First-principles data

With r2SCAN+rVV10 with HSE06 band edges, we obtain for orthorhombic Ca3GeO(110) on hexagonal BN(0001) a valence offset (film less substrate) of 3.64 eV and a conduction offset (film less substrate) of -1.27 eV.
Calculations on hexagonal InGaO3(11-20) on cubic CaSe(100) with r2SCAN+rVV10 with HSE06 band edges yield a valence offset (film less substrate) of -1.87 eV and a conduction offset (film less substrate) of -1.41 eV.
With r2SCAN+rVV10 with HSE06 band edges, we obtain for rhombohedral Bi2Te3(0001) on PuBr3-type DyCl3(010) (remark: 4f levels left out) a valence offset (film less substrate) of 3.09 eV and a conduction offset (film less substrate) of -1.43 eV.
Calculations on trigonal La2O3(0001) on trigonal La2O2Se(0001) with r2SCAN+rVV10 with HSE06 band edges yield a valence offset (film less substrate) of -1.49 eV and a conduction offset (film less substrate) of 0.522 eV.